{"compound": "LaTe2", "space_group": "C2/m, monoclinic", "method": "r2SCAN", "remark": "doubtful", "static k value": 23}
{"compound": "Sn2Si8GeC", "space_group": "Cm", "method": "r2SCAN", "mean nearest-neighbour distance of C [Å]": 1.922, "mean nearest-neighbour distance of Ge [Å]": 2.325}
{"compound": "HfAg2", "space_group": "P6/mmm, hexagonal", "method": "PBEsol", "remark": "without LO-TO splitting", "highest optical phonon frequency at Γ [cm^-1]": 191}
{"compound": "Fr5CuO2Te", "space_group": "P4/mmm, tetragonal", "method": "optPBE-vdW", "cell volume per atom [Å³/atom]": 41}
{"compound": "Ta5WN6", "space_group": "P-6, hexagonal", "method": "PBEsol", "electronic density of states near the Fermi level (within about 0.4 eV) [states/eV per atom]": 0.282, "polycrystalline shear modulus in the Voigt-Reuss-Hill approximation [GPa]": 169.3, "modulus of elasticity (Hill average) [GPa]": 434.1, "second-order elastic constant C11 [GPa]": 519.8, "second-order elastic constant C12 [GPa]": 246.9, "second-order elastic constant C13 [GPa]": 199.1}
{"compound": "Ni3SnN", "space_group": "Pm-3m, cubic", "system": "(111) biaxial strain, ε = +1.5%", "method": "HSE06", "remark": "without LO-TO splitting", "highest optical phonon frequency at Γ [cm^-1]": 537}
{"compound": "ZrWSe3Te", "space_group": "P3m1", "method": "LDA", "cell volume per atom [Å³/atom]": 22}
{"compound": "VS2", "space_group": "R3m, rhombohedral", "system": "-3.6% [1-100] uniaxial strain, lateral dimensions fixed", "method": "HISS", "largest single-site spin moment (m_max) [μB]": 1.103}
{"compound": "Au2NiGa", "space_group": "P4/mmm", "method": "r2SCAN", "remark": "without LO-TO splitting", "highest optical phonon frequency at Γ [cm^-1]": 194}
{"compound": "La2AsTe", "space_group": "P4/mmm, tetragonal", "method": "PBEsol", "cell volume per atom [Å³/atom]": 31}
{"compound": "NiAs-type VS", "method": "PBEsol", "formation energy from the elements [eV per atom]": -1.1, "measured": "formation enthalpy = -188 kJ/mol, or -0.974 eV/atom (B8, 298 K)"}
{"compound": "ScBi5Ga2O2", "space_group": "I4/mmm", "method": "MACE-MPA-0 (machine-learned potential)", "remark": "doubtful: the cell and its end members may not have kept one structure", "energy of mixing ΔE_mix (reference states: Sc3GaO and Bi3GaO, both in space group Pm-3m) [meV atom⁻¹]": -6.479}
{"compound": "Cu3Si", "space_group": "I4/mmm, tetragonal", "method": "r2SCAN", "a-axis lattice constant [Å]": 3.604, "c-axis lattice parameter [Å]": 7.143, "volumetric mass density [g/cm3]": 7.830, "average distance from each atom to its closest neighbor [Å]": 2.537, "closest interatomic contact involving copper [Å]": 2.537}
{"compound": "MgRuSi2O6", "space_group": "C2/m", "method": "PBEsol", "remark": "without LO-TO splitting", "highest optical phonon frequency at Γ [cm^-1]": 1040}
{"compound": "VFeRhPt", "space_group": "Pmmm, orthorhombic", "system": "+1% [001] uniaxial strain", "method": "PBEsol", "remark": "doubtful", "electronic density of states near the Fermi level (within about 0.2 eV) [states/eV per atom]": 0.568, "Fermi velocity averaged over the Fermi surface [10⁵ m/s]": 3.571, "spin polarization near EF [%]": -53.14, "largest single-site spin moment (m_max) [μB]": 2.527, "strain energy per atom [meV atom⁻¹]": 1.023, "uniaxial stress (tension positive) [GPa]": 2.467}
{"compound": "HfNbN2", "space_group": "Pmm2, orthorhombic", "method": "PET-MAD-S 1.6 (machine-learned potential)", "remark": "without LO-TO splitting", "highest optical phonon frequency at Γ [cm^-1]": 616}
{"compound": "Ba4Tl3InBi4", "space_group": "Cm, monoclinic", "method": "PBEsol", "calculated smallest direct gap [eV]": 0.888}
{"compound": "TiBiTe2", "space_group": "P-6m2, hexagonal", "method": "r2SCAN", "lowest Γ-point phonon frequency excluding acoustic modes (imaginary reported as negative) [cm^-1]": 34.68}
{"compound": "AlTaO4", "space_group": "Cmmm, orthorhombic", "system": "same cell size and shape as GaTaO4", "method": "WC", "calculated smallest direct gap [eV]": 1.790}
{"compound": "MgCdTeS", "space_group": "Pm, monoclinic", "method": "r²SCAN+D3(BJ)", "average ε∞": 5.457, "zero-frequency electronic refractive index (directional average)": 2.336}
{"compound": "PdAgC4N4", "space_group": "Cmcm, orthorhombic", "method": "PBEsol", "remark": "doubtful: it includes the strain energy of another functional's geometry", "formation energy from the elements [eV per atom]": 0.6}
{"compound": "BaIrNiAu", "space_group": "R3m, rhombohedral", "method": "r2SCAN", "in-plane ρ0 × λ (⊥ c) [10⁻¹⁶ Ω m²]": 14.59, "out-of-plane (c-axis) ρλ product [10⁻¹⁶ Ω m²]": 108.0}
{"compound": "YHfZn2", "space_group": "P4/mmm", "method": "PBEsol", "θD from elastic constants [K]": 274.1}
{"compound": "Sc2AuCu", "space_group": "Fm-3m, cubic", "method": "AM05", "remark": "without LO-TO splitting", "highest optical phonon frequency at Γ [cm^-1]": 231}